Computed values

Ti$_2$CSi (space group No. 26), (010)-oriented surface, film thickness 9.4 Å
functional: r2SCAN
calculated energy band gap: 0.0 eV

tau-Ti$_3$Co$_{20}$B$_6$
functional: LDA
mean density of states in a window of roughly ±0.4 eV centred on E$_F$: 1.150 states/eV per atom
spin polarization P close to the Fermi level: -37.88 %
maximum atom-resolved spin moment: 0.999 μB

Ga$_2$AsSb (space group No. 156)
functional: PET-OMAD-S+D3(BJ) (machine-learned potential)
heat of formation: -0.1 eV atom⁻¹

orthorhombic MgGeN$_2$, (010)-oriented surface, film thickness 10.0 Å
functional: LDA
electron affinity: 3.8 eV

SnGeSe4 (space group P2/m)
functional: PBE+D3(BJ)
average layer-to-layer distance: 5.931 Å

TiTa$_3$C$_4$ (space group No. 47)
functional: BLYP
mean density of states in a window of roughly ±0.4 eV centred on E$_F$: 0.314 states/eV per atom

InAlSb$_2$ (space group No. 160), (11-20)-oriented surface, film thickness 9.0 Å
functional: PW91
E$_{vac}$ − E$_{VBM}$: 4.8 eV

CsLiSO$_4$ (space group No. 173), neutral vacant sulfur site (VS), supercell size: 28 atoms
functional: PBE0@PBE
calculated energy of the lowest unoccupied state relative to the highest occupied state: 3.590 eV
total spin magnetic moment of the cell: 6 μB
maximum atom-resolved spin moment: 0.930 μB

Fe$_3$Ni$_2$ (space group No. 123), substitutional cobalt on the iron site (CoFe) (site 3 of 4), 16.7% Co substitution
functional: LDA
mean density of states in a window of roughly ±0.4 eV centred on E$_F$: 1.036 states/eV per atom
spin polarization P close to the Fermi level: -23.30 %
total spin magnetic moment of the cell: 15.98 μB
maximum atom-resolved spin moment: 2.408 μB

NbO (space group No. 221), neutral hydrogen interstitial (H$_\text{i}$), O-rich limit, 24-atom supercell
functional: PBE
remark: doubtful: it includes the strain energy of another functional's geometry
energy of formation: -0.3 eV

rock salt PbSe, substitutional arsenic on the selenium site (AsSe), site fraction 1/16
functional: LDA
remark: doubtful: it includes the strain energy of another functional's geometry
substitutional energy: 1.1 eV

AlGa$_3$N$_4$ (space group No. 156), neutral vacant aluminum site (VAl), pure-element reservoirs, 32-atom supercell
functional: TPSS
remark: doubtful: it includes the strain energy of another functional's geometry
energy of formation: 8.7 eV

LiC6 (space group P6/mmm), (10-10) surface, 3.7 Å film
functional: r2SCAN
E$_{surf}$: 3.8 J/m²

VBr$_3$, sheet
functional: PBEsol
maximum atom-resolved spin moment: 1.903 μB

GeSiP$_2$ (space group No. 8), sheet, number of layers: 2
functional: PBE+D3(BJ)
remark: doubtful
electron affinity: 4.3 eV

HfZrSe$_4$ (space group No. 11), (010)-oriented surface, film thickness 4.0 Å
functional: HSE06@PBE
E$_{vac}$ − E$_{VBM}$: 6.5 eV

PdNi$_2$ (space group No. 164), neutral nickel antisite on the palladium site (NiPd), supercell size: 27 atoms
functional: PBE
mean radial shift ⟨Δr⟩ of the defect's first neighbours (negative if inward): -0.031 Å
displacement d$_{max}$ of the most displaced host atom: 0.033 Å

Bi$_3$SbSe$_2$Te$_4$, sheet
functional: HSE06@PBE
remark: doubtful
E$_{vac}$ − E$_{VBM}$: 5.9 eV

cubic NbC, (001)-oriented surface, film thickness 17.9 Å
functional: LDA
mean density of states in a window of roughly ±0.2 eV centred on E$_F$: 0.399 states/eV per atom

Ba$_6$N$_2$AsP (space group No. 225)
functional: PBEsol
remark: doubtful: the cell and its end members may not have kept one structure
enthalpy of mixing ΔH$_{mix}$ from the Pm-3m end members Ba$_3$NAs and Ba$_3$NP: 0.458 meV atom⁻¹

MoSSe (space group Cm), sheet, 2 layers
functional: HSE06@PBE
remark: doubtful
electron affinity: 3.5 eV

MgScGaO4 (space group R3m), neutral O vacancy (next to 1 Ga and 3 Sc), 28-atom cell, from the pure elements
functional: PBEsol
energy of formation: 4.9 eV

PtPdSi$_2$ (space group No. 31), (100)-oriented surface, film thickness 5.3 Å
functional: PBEsol
mean NN distance: 2.383 Å
separation of the film's two opposite outermost atomic planes: 3.378 Å
separation of the closest pair of atoms: 2.362 Å

MoReS4 (space group Cm)
functional: LDA
mean density of states in a window of roughly ±0.2 eV centred on E$_F$: 0.414 states/eV per atom